Computed values

Ba24Sr11GaO36 in Pm by r2SCAN0 -> computed band gap 2.6 eV
wurtzite CdS in P63mc, No. 186 by r2SCAN+rVV10 -> binding energy of a hydrogen-like donor 30.5 meV, orbital radius of a hydrogen-like donor 27.0 Å, static permittivity that screens a point charge 8.7
tetragonal Ca4Sb2Te in I-42d, No. 122 by r2SCAN+rVV10 -> magnetic moment 0.0 μB/atom
hexagonal Sr3CoC3N3 in P63/m, No. 176 by r2SCAN meta-GGA -> magnetic moment 0.0 μB/atom